First-principles data

[r²SCAN] orthorhombic TiNiRhAu (space group Pmmm), gold-197 Mössbauer spectra: quadrupole splitting (QS) at the Au site = 1.16 mm/s, principal EFG component Vzz at the Au site = 10.8 ×10²¹ V/m², gold electric field gradient (EFG) asymmetry parameter = 0.23
[r²SCAN] monoclinic CaIrInGa (space group C2/m), iridium-193 Mössbauer spectra: quadrupole splitting (QS) at the Ir site = -1.55 mm/s, principal EFG component Vzz at the Ir site = -9.20 ×10²¹ V/m², iridium electric field gradient (EFG) asymmetry parameter = 0.76
[r²SCAN] trigonal SrIrSbO6 (space group P-31c), iridium-193 Mössbauer spectra: quadrupole splitting (QS) at the Ir site = -4.77 mm/s, principal EFG component Vzz at the Ir site = -30.9 ×10²¹ V/m², iridium electric field gradient (EFG) asymmetry parameter = 0.00
[r²SCAN] tetragonal Mn2Rh9Ir (space group P4/mmm), iridium-193 Mössbauer spectra: quadrupole splitting (QS) at the Ir site = -0.09 mm/s